DFT results

Compound & Space group & Theory & Result \\
\hline
intermetallic La2RhAuCd4 & Amm2, No. 38 & r²SCAN & mean interband ε2 from 800 to 2500 nm 30 \\
intermetallic LaNiPtZn & R3m, No. 160 & r²SCAN & energy of formation -0.69 eV per atom \\